Calculated properties

one-shot HSE06 on r2SCAN+rVV10 orbitals and geometries predicts that a free-standing (110) film of 6 cation layers cut from rutile (P42/mnm) TiO2 (2×1 cell, bare, doped with 1 La for Ti and 1 F for O per 38 Å² cell, dopants in the outermost cation layer) (remark: the same calculation in r2SCAN+rVV10 missed its lab check) has a seg. energy w.r.t. mid-film (negative means favorable) of -1.513 eV per La. LDA on r2SCAN+rVV10 geometries gives an unsupported (111) nanosheet comprising 6 cationic layers of m-ZrO2 (P21/c) (bare, doped with 2 La for Zr and 1 O vacancy per 49 Å² cell, dopants in the outermost cation layer) (remark: the same calculation in r2SCAN+rVV10 missed its lab check) a seg. energy w.r.t. mid-film (negative means favorable) of -1.517 eV per La.